| Formula | Symmetry | Case | Method | Remark | Isotropic ⁹¹Zr hyperfine coupling a [MHz] |
|---|---|---|---|---|---|
| m-ZrO2 | - | complex of an O vacancy and a Ta-for-Zr substitution, charge 0, spin 1/2, on the O site with 4 Zr at a mean 2.21 Å, about C1 symmetry, nucleus: Zr with 6 O at 2.08 to 2.22 Å, 3.34 Å from the atom with the most spin | PBEsol on HSE06 geometries | hardly checked against measurements for such a metal; the isotropic part is numerically unsure by about 3 MHz; the isotropic part lacks core polarization | 11.7 |
| HfZrO4 | Pc | N on O's site next to W on Hf's site, polar orthorhombic phase, Hf and Zr in alternate (001) planes, charge -1, spin 1, on the O site with 2 Hf and 2 Zr at a mean 2.19 Å, about C1 symmetry, nucleus: Zr with 6 O at 2.07 to 2.27 Å and 1 N at 2.09 Å, 3.4 Å from the atom with the most spin | PBEsol on HSE06 geometries | hardly checked against measurements for such a metal; the isotropic part is numerically unsure by about 3 MHz; the isotropic part lacks core polarization | -3.98 |